Calculations on SnSr₄BaS₆ [C2/m] with DFT (r2SCAN) yield a volume per atom of 28 A^3/atom. Calculations on VRbN₂ [I-42d] with vdW-DF-cx yield a volume per atom of 17 A^3/atom.